Computed values

When a titanium interstitial defect in alpha-As$_{2}$Te$_{3}$ is calculated with HSE (remark: this charge state isn't settled), the minimum Ti–Te interatomic distance in charge state +4 is 2.61 Å, the minimum Ti–As interatomic distance in charge state 0 is 2.63 Å and the minimum Ti–Te interatomic distance in charge state -4 is 2.59 Å.

We ran r2SCAN+rVV10 on Ti on Sb's site in rhombohedral Sb2Te3 (R-3m) and found that its minimum Ti–Te interatomic distance in charge state +1 is 2.82 Å, its Δr(Ti) from the lattice site, q = +1 is 0.23 Å, its minimum Ti–Te interatomic distance in charge state 0 is 2.83 Å and its Δr(Ti) from the lattice site, q = 0 is 0.22 Å.

We ran DD-RSH-CAM on titanium at the germanium position in alpha-GeTe and found that its minimum Ti–Te interatomic distance in charge state +1 is 2.86 Å, its Δr(Ti) from the lattice site, q = +1 is 0.31 Å, its minimum Ti–Te interatomic distance in charge state 0 is 2.90 Å and its Δr(Ti) from the lattice site, q = 0 is 0.20 Å.

We ran r2SCAN+rVV10 on interstitial Ti in trigonal Te (P3121) (remark: this charge state isn't settled) and found that its minimum Ti–Te interatomic distance in charge state +3 is 2.69 Å, its minimum Ti–Te interatomic distance in charge state +2 is 2.65 Å, its minimum Ti–Te interatomic distance in charge state +1 is 2.61 Å and its minimum Ti–Te interatomic distance in charge state -1 is 2.64 Å.

We ran HSE on Ti on Mo's site in 2H-MoTe2 (P63/mmc) and found that its minimum Ti–Te interatomic distance in charge state 0 is 2.71 Å, its Δr(Ti) from the lattice site, q = 0 is 0.04 Å, its minimum Ti–Te interatomic distance in charge state -1 is 2.71 Å and its Δr(Ti) from the lattice site, q = -1 is 0.04 Å.